Crystal & Case & Functional & ΔQ (+1/0) [amu^½ Å] & Maximum displacement of any atom between the q = +1 and q = 0 geometries [Å] \\
\hline
α-Al2O3 & Ru_Al, μ_tot(q = +1) = 2 μB, μ_tot(q = 0) = 1 μB & r²SCAN & 0.89 & 0.08 \\